Computed values

| compound | case | functional | remark | result |
|---|---|---|---|---|
| SiH₃Cl* → SiH₂Cl* + H* on F-precovered, Si-terminated tetragonal MoSi₂(112) (14.5 F/nm²) | simulation cell of 1.24 nm² in the surface plane | rev-vdW-DF2 | this method missed its lab check on clean surfaces' barriers; the surface itself rearranges; the layer rearranges into a higher form than its reference, and a lower one may exist; the layer has a lower arrangement that the search missed; may include a further rebuilding of the surface | reverse activation barrier from the separately adsorbed products 1.38 eV |
| dissociation of adsorbed H₂ into 2 adsorbed H atoms on Mo(110) at a F precoverage of 10.7 nm⁻² | simulation cell of 1.12 nm² in the surface plane | optB88-vdW//rev-vdW-DF2 | the same calculation in rev-vdW-DF2 missed its lab check on clean surfaces' barriers; the layer has a lower arrangement that the search missed | reverse activation barrier from the separately adsorbed products 1.12 eV; energy of the transition state relative to the gas-phase reactant 0.07 eV; energy of the transition state less that on the clean surface, both relative to the gas 0.33 eV |
| the reaction CH3CH2OH* → CH3CH2O* + H* on Rh(111) precovered with 9.9 CO per nm² | 1.01 nm² cell | RPBE//rev-vdW-DF2 | - | reverse activation barrier from the separately adsorbed products 0.68 eV; energy of the transition state relative to the gas-phase reactant 1.98 eV; energy of the transition state less that on the clean surface, both relative to the gas 0.98 eV |
| reaction H2* → 2 H* on Ru(0001) precovered with 1.3 cymene per nm² | 1.59 nm² cell, cymene: p-cymene | optB88-vdW//rev-vdW-DF2 | the same calculation in rev-vdW-DF2 missed its lab check on clean surfaces' barriers; the top lies below the separated reactants or products | reverse activation barrier from the separately adsorbed products 0.76 eV; energy of the transition state relative to the gas-phase reactant -0.37 eV |
| reaction Co(CH3NC(CH3)NCH2)* → Co* + CH3NC(CH3)NCH2* on Co/Si-terminated CoSi(100) precovered with 6.8 SiCl per nm² | simulation cell of 1.17 nm² in the surface plane | r2SCAN+rVV10//rev-vdW-DF2 | the same calculation in rev-vdW-DF2 missed its lab check on clean surfaces' barriers; the layer rearranges into a higher form than its reference, and a lower one may exist; an adsorbed state may be short-lived; the layer has a lower arrangement that the search missed; the saddle has no imaginary mode on a rigid slab; the energy of spin polarization is rev-vdW-DF2's; the layer rearranges into a lower form than its reference; the slab's lower magnetic state isn't used | reverse activation barrier from the separately adsorbed products 0.66 eV |
| SiClF* → SiCl* + F* on Si-terminated C54-TiSi₂(111) (17.6 preadsorbed Si/nm²) | simulation cell of 1.36 nm² in the surface plane | optB88-vdW//rev-vdW-DF2 | the same calculation in rev-vdW-DF2 missed its lab check on clean surfaces' barriers; the surface itself rearranges; the layer rearranges into a lower form than its reference; an adsorbed state may be short-lived; the layer has a lower arrangement that the search missed; the search may have missed a lower arrangement of the layer | reverse activation barrier from the separately adsorbed products 1.02 eV |
| reaction CH3* → CH2* + H* on Al-terminated RuAl(100) precovered with 5.6 CH3 per nm² | simulation cell of 1.07 nm² in the surface plane | optB88-vdW//rev-vdW-DF2 | the same calculation in rev-vdW-DF2 missed its lab check on clean surfaces' barriers | reverse activation barrier from the separately adsorbed products 1.04 eV; energy of the transition state less that on the clean surface, both relative to the gas 0.12 eV |
| reaction ScCl* → Sc* + Cl* on Al/Sc-terminated Al3Sc(111) precovered with 12.1 N per nm² | simulation cell of 1.16 nm² in the surface plane | rev-vdW-DF2 | this method missed its lab check on clean surfaces' barriers; the surface itself rearranges; the layer rearranges into a higher form than its reference, and a lower one may exist; the layer rearranges into a lower form than its reference; the layer has a lower arrangement that the search missed; the barrier may be too high, as the path starts above the reactants' lowest state; may include a further rebuilding of the surface | reverse activation barrier from the separately adsorbed products 0.82 eV |
| the reaction HCl* → Cl* + H* on Al-terminated θ-CuAl2(001) precovered with 9.6 Cl per nm² | 1.46 nm² cell | optB88-vdW//rev-vdW-DF2 | the same calculation in rev-vdW-DF2 missed its lab check on clean surfaces' barriers; the surface itself rearranges; an adsorbed state may be short-lived; the layer has a lower arrangement that the search missed; may include a further rebuilding of the surface | reverse activation barrier from the separately adsorbed products 1.75 eV |
| the reaction HF* → F* + H* on Ir(211) precovered with 14.6 F per nm² | 1.09 nm² cell | RPBE//rev-vdW-DF2 | the layer rearranges into a higher form than its reference, and a lower one may exist; the layer has a lower arrangement that the search missed; only an estimate, as no saddle converged | reverse activation barrier from the separately adsorbed products 0.44 eV |